[HSE06] NbSe2Br2 in P-1: calculated min. direct gap = 1.91 eV
[HSE06] Al2H3F3 in P1: calculated min. direct gap = 6.20 eV
[HSE06] CsSbO2 in C2/c: calculated min. direct gap = 3.47 eV
[HSE06] alpha-PbSnF4 in P4/nmm: calculated min. direct gap = 4.46 eV [experimental value: PbSnF4 (fluorite, Fm-3m): band gap 3.5 eV (quenched to room temperature)]
[HSE06] NaCl·H2O in Pmma: calculated min. direct gap = 6.63 eV
[HSE06] Na2PbZnO4 in I-4: calculated min. direct gap = 2.04 eV
[HSE06] K2LiTlCl6 in Fm-3m: calculated min. direct gap = 2.96 eV
[HSE06+D3] YBi4O4Cl7 in P-1: calculated min. direct gap = 4.36 eV, crystal density = 6.17 g/cc, energy relative to competing phases = 27 meV/atom